Co₆Pd in C2/m, -2% (100) biaxial strain / DFT-PBE / average DOS within approximately ±0.2 eV of the Fermi level 1.036 states/eV per atom / near-EF spin polarization -71.03 % / largest local spin magnetic moment μ_spin 1.747 μB
infinite-layer CaCuO₂, +3.6% (001) biaxial strain / DFT-PBE / average DOS within approximately ±0.2 eV of the Fermi level 0.249 states/eV per atom / average Fermi velocity 5.116 10⁵ m/s / energy relative to the unstrained structure 38.45 meV/atom / ⟨σ∥⟩ (tension positive) 12.98 GPa
Ag3CuNi2Sn2 in P-4m2 / BLYP / average DOS within approximately ±0.2 eV of the Fermi level 0.443 states/eV per atom
Ni4GeSi in P-6m2, at 12 GPa / DFT-r2SCAN / average DOS within approximately ±0.2 eV of the Fermi level 0.541 states/eV per atom
MoSi₆Ta₂ in C222 / DFT-PBE / average DOS within approximately ±0.2 eV of the Fermi level 0.298 states/eV per atom
C₂Hf₄N₃Zr in Imm2 / vdW-DF-cx / average DOS within approximately ±0.2 eV of the Fermi level 0.269 states/eV per atom
FePtNi6 in Pmm2, -1% biaxial strain in the (001) plane / DFT-PBEsol / average DOS within approximately ±0.2 eV of the Fermi level 1.288 states/eV per atom / near-EF spin polarization -72.17 % / largest local spin magnetic moment μ_spin 2.971 μB
NbS₆SnZr in P3m1 / DFT-PBE / average DOS within approximately ±0.2 eV of the Fermi level 0.253 states/eV per atom
rock-salt tin antimonide in Fm3̄m, +2% strain applied along the [111] axis / WC (remark: doubtful: the k-mesh, or the interpolation on it, may be too coarse) / average DOS within approximately ±0.2 eV of the Fermi level 0.485 states/eV per atom / average Fermi velocity 13.03 10⁵ m/s
Ti (titanium) in Im3̄m / DFT (LDA) / average DOS within approximately ±0.2 eV of the Fermi level 1.995 states/eV per atom / average Fermi velocity 3.282 10⁵ m/s / C11 110.5 GPa / C12 123.7 GPa / C44 33.55 GPa
Mo in Im-3m / PW91 (remark: doubtful) / average DOS within approximately ±0.2 eV of the Fermi level 0.645 states/eV per atom
As₂CoCr in Pmc2₁ / DFT-PBEsol / average DOS within approximately ±0.2 eV of the Fermi level 0.666 states/eV per atom / near-EF spin polarization -6.26 % / largest local spin magnetic moment μ_spin 1.544 μB
AgTa in Cmmm, using the WAg cell parameters / TPSS / average DOS within approximately ±0.2 eV of the Fermi level 0.661 states/eV per atom / average Fermi velocity 5.870 10⁵ m/s
siderite (iron carbonate) in R3̄c / DFT-r2SCAN / average DOS within approximately ±0.2 eV of the Fermi level 0.808 states/eV per atom / near-EF spin polarization -100 % / largest local spin magnetic moment μ_spin 3.466 μB; vs experiment: ordered moment 5 μB (calcite type, for Fe, neutron diffraction)
PdNiGeSi in P4mm, -1.6% biaxial strain in the (100) plane / DFT-PBEsol / average DOS within approximately ±0.2 eV of the Fermi level 0.287 states/eV per atom / energy relative to the unstrained structure 2.926 meV/atom / ⟨σ∥⟩ (tension positive) -2.751 GPa
TiAl3-type Ga₃Ta, +1% (001) biaxial strain / MS2 / average DOS within approximately ±0.2 eV of the Fermi level 0.200 states/eV per atom
purple plague (AuAl2) in Fm-3m / SCAN / average DOS within approximately ±0.2 eV of the Fermi level 0.287 states/eV per atom / average Fermi velocity 11.44 10⁵ m/s
TiW in Cmmm, +1.6% biaxial strain in the (010) plane / DFT-PBE / average DOS within approximately ±0.2 eV of the Fermi level 1.456 states/eV per atom / average Fermi velocity 3.831 10⁵ m/s / energy relative to the unstrained structure 7.099 meV/atom / ⟨σ∥⟩ (tension positive) 4.605 GPa
C54 titanium digermanide, [010], [001] shear strain component = +5.4% / DFT-PBEsol / average DOS within approximately ±0.2 eV of the Fermi level 0.359 states/eV per atom / energy relative to the unstrained structure 9.067 meV/atom / stress in shear 3.473 GPa
rock-salt HfC in Fm-3m, -2% biaxial strain in the (001) plane / DFT-PBEsol / average DOS within approximately ±0.2 eV of the Fermi level 0.145 states/eV per atom / energy relative to the unstrained structure 20.03 meV/atom / ⟨σ∥⟩ (tension positive) -13.75 GPa
GeN₂Sn in I4̄2d / DFT-r2SCAN (remark: doubtful) / average DOS within approximately ±0.2 eV of the Fermi level 0.024 states/eV per atom
B11 CuTi / DFT-r2SCAN / average DOS within approximately ±0.2 eV of the Fermi level 0.579 states/eV per atom / average Fermi velocity 3.781 10⁵ m/s
ZnGeN₂ (zinc germanium nitride) in P6̄m2, at 12 GPa / DFT (LDA) / average DOS within approximately ±0.2 eV of the Fermi level 0.274 states/eV per atom / average Fermi velocity 4.294 10⁵ m/s
GePt₂Si in P2₁/m, [010], [001] shear strain component = +2.25% / DFT (LDA) / average DOS within approximately ±0.2 eV of the Fermi level 0.268 states/eV per atom